Calculated properties

With r2SCAN with spin-orbit coupling, self-consistent, we obtain for La3 Mn2 N6 [#139] a magnetic anisotropy constant K (r²SCAN, self-consistent) of 0.45 MJ/m³ and a magnetocrystalline anisotropy energy (MAE) per magnetic atom from self-consistent r²SCAN calculations of 0.210 meV. With r2SCANh, we obtain for Cd1 Cs2 Ge4 [#216] a formation energy of -0.14 eV per atom. Calculations on wurtzite MgTe [#186] with DFT-HSE06 yield a calculated min. direct gap of 3.37 eV. When it is measured, the band gap is 3.49 eV (β, wurtzite, direct). Calculations on a (10-17)-oriented Co3 Ru1 Y2 surface [#166] with DFT-r2SCAN yield a γ_surf of 1.69 J m⁻².